Computed values

ordered Sc0.625Al0.375N [P2/m], neutral Al-on-Sc antisite defect (Al_Sc) (site 3 of 4), simulation box of 32 atoms by revTPSS => calculated maximum bandgap in the neighbourhood of the Fermi energy 0.534 eV, calculated gap between the highest occupied and lowest unoccupied levels 0.534 eV
ZnCdBa2O2S2 [P3m1], (11-20) slab, 6.1 Å slab by HISS => ionisation energy 5.6 eV
Hf6Fe5Ni [Immm], (001) surface, 13.2 Å film by DFT-PBEsol => electronic density of states near the Fermi level (within about 0.2 eV) 0.807 states/eV per atom
AlCo2Ta [Fm-3m] by PBEsol+DMFT => maximum long-time d-shell magnetic moment in the paramagnetic phase 0.499 Bohr magnetons, largest unscreened (instantaneous) d-shell local moment 1.457 Bohr magnetons
Al2InBN4 [P-42m], In-site Ti (Ti_In), substituted fraction x = 1/8 by r2SCAN+D3(BJ)-ATM (remark: doubtful: the cells may differ in a second way, such as a distortion that only some of them made, so their differences needn't come from the stated change) => calculated maximum bandgap in the neighbourhood of the Fermi energy 2.595 eV, calculated gap between the highest occupied and lowest unoccupied levels 0.000 eV
CuGeNO [Pmc21], (010) slab, 13.5 Å slab by SevenNet-l3i5 (machine-learned potential) => surface energy per unit area 1.3 J/m2
MnAsSe4, sheet by DFT-r2SCAN => electronic density of states near the Fermi level (within about 0.4 eV) 0.281 states/eV per atom, degree of spin polarisation around EF 5.17 %, maximum site-projected spin moment 3.122 Bohr magnetons
RbCrVCl6 [P312] by HSE12s (remark: doubtful) => orientationally averaged effective hole mass (harmonic average) 6.348 m0
Ga3Pd2Y3Ge [P-62m], (10-10) slab, 6.4 Å slab by DFT-PBEsol => work function 3.3 eV
Ta2CuO6 [P-1], (100) slab, 7.3 Å slab by DFT-HSE06 (remark: not the ground state) => ionisation energy 7.4 eV
Ti3TaWC5 [R3m], neutral Ta-on-Ti antisite (site 3 of 3), 40-atom cell by DFT-r2SCAN => electronic density of states near the Fermi level (within about 0.4 eV) 0.260 states/eV per atom
FeCo5Ni12 [Cmmm] by DFT-r2SCAN => magnetic moment 1.1 μB/atom
ZrCl2Br2 [P2/c] by rev-vdW-DF2 => volume 30 A^3/atom
AgCuIn4 [P4/mmm] by DFT-PBEsol => electronic density of states near the Fermi level (within about 0.4 eV) 0.352 states/eV per atom
NbTi2HfN4 [Cmmm], N-site S (S_N) (next to 2 Hf, 2 Nb and 2 Ti), substituted fraction x = 1/16 by r2SCAN+SOC (remark: doubtful: it includes the strain energy of another functional's geometry) => ΔE_sub 2.7 eV
CuPd2 [I4/mmm], (101) slab, 13.2 Å slab by MGGAC => electronic density of states near the Fermi level (within about 0.2 eV) 1.076 states/eV per atom